{"compound": "Pb4SSe2Te", "space_group": "C2/m, no. 12", "system": "+2% uniaxial strain along [010]", "method": "PBEsol", "strain-induced change in total energy [meV per atom]": 1.954, "applied uniaxial stress (σ > 0 for tension) [GPa]": 1.104}
{"compound": "CuPt-type GaAs0.5Sb0.5", "system": "-2% uniaxial strain along [1-100]", "method": "PBE", "lattice constant a [angstrom]": 4.180, "c-axis length [angstrom]": 20.82, "mass density [g cm⁻³]": 5.247, "mean nearest-neighbour distance [angstrom]": 2.531, "d_min(Ga–first shell) [angstrom]": 2.487, "longest Ga bond length in the first coordination shell [angstrom]": 2.689}
{"compound": "CdAlS2Cl", "space_group": "P2/m, no. 10", "system": "at 4.5 GPa", "method": "LDA", "hole effective mass (harmonic mean over directions) [m_e]": 0.932}
{"compound": "Sc2Bi2Se3", "space_group": "R-3m", "method": "PBE+D3(BJ)", "electronic DOS in a window of about ±0.2 eV centered on the Fermi energy [states/eV per atom]": 1.016}
{"compound": "SnBi2Sb2Te7", "space_group": "P-3m1, no. 164", "system": "at 1.5 GPa", "method": "PBE+D3(BJ)", "average volume per atom [A^3/atom]": 31.2}
{"compound": "21R-SiC", "system": "+1.5% uniaxial strain along [0001]", "method": "PBEsol", "lattice constant a [angstrom]": 3.077, "c-axis length [angstrom]": 53.69, "mass density [g cm⁻³]": 3.177, "mean nearest-neighbour distance [angstrom]": 1.890, "d_min(C–first shell) [angstrom]": 1.889, "longest C bond length in the first coordination shell [angstrom]": 1.915, "experimental value": "unstrained SiC (21R, R3m): a = 3.073, c = 52.78 Å (300 K); unstrained SiC (phase not stated): density = 3.16 g/cm³ (ceramic, 293 K, sintered)"}
{"compound": "GaS", "system": "two-dimensional structure, -0.8% uniaxial strain in its plane, at right angles to a shortest lattice vector", "method": "HSE06@PBE", "calculated minimum direct band gap [eV]": 3.497}
{"compound": "Cu2AuIn", "space_group": "F-43m, no. 216", "system": "at 4 GPa", "method": "SevenNet-l3i5 (machine-learned potential)", "average volume per atom [A^3/atom]": 15.6}
{"compound": "SrCaCu2S4", "space_group": "P4/mmm", "method": "SevenNet-l3i5 (machine-learned potential)", "remark": "without LO-TO splitting", "highest phonon wavenumber at q = 0 (without LO–TO splitting) [cm^-1]": 268}
{"compound": "ordered Sn0.75Ge0.25O2", "space_group": "Immm, no. 71", "system": "+2.25% shear strain between [010] and [100]", "method": "r2SCAN", "calculated minimum direct band gap [eV]": 1.305}
{"compound": "In6AsSb5", "space_group": "P3m1", "system": "+2% biaxial strain in the (0001) plane", "method": "PBEsol+D3(BJ)", "strain-induced change in total energy [meV per atom]": 7.206, "average in-plane stress (tensile positive) [GPa]": 1.726}
{"compound": "MoRu2IrO8", "space_group": "Imm2, no. 44", "system": "at 10 GPa", "method": "PBEsol", "average volume per atom [A^3/atom]": 10.2}